Computed values

| Crystal | Symmetry | Functional | Remark | ΔH_mix relative to Mo₂P₃ (C2/m) and Mo₂As₃ (C2/m) [meV/atom] |
|---|---|---|---|---|
| Mo₄As₅P | Cm, #8 | DFT (LDA) | doubtful: it includes the strain energy of another functional's geometry | -6.236 |